Simulation summary

Calculations on a rhombohedral ZnCd4STe4(11-20) slab [R3m] (slab thickness = 8.9 Å) with r2SCAN yield an electron affinity of 3.79 eV. Calculations on the (0001) surface of trigonal bismuth trifluoride (BiF3) [P-3c1] (slab thickness = 7.2 Å) with PBEsol yield an electron affinity of 3.72 eV.